{"formula": "TaRhCoPt", "sg": "Pmmm", "xc": "DFT (LDA)", "magnetic moment [Bohr magnetons per atom]": 0.1}
{"formula": "MnFe5Co2", "sg": "Pmmm", "xc": "DFT-PBEsol", "magnetic moment [Bohr magnetons per atom]": 2.1}
{"formula": "Rh3Co4Ni", "sg": "Pm", "case": "shear strain of +6.75% between the [100] and [010] directions", "xc": "DFT-PBEsol", "magnetic moment [Bohr magnetons per atom]": 1.1}
{"formula": "PdMn", "sg": "P4/mmm", "xc": "DFT (LDA)", "magnetic moment [Bohr magnetons per atom]": 0.0}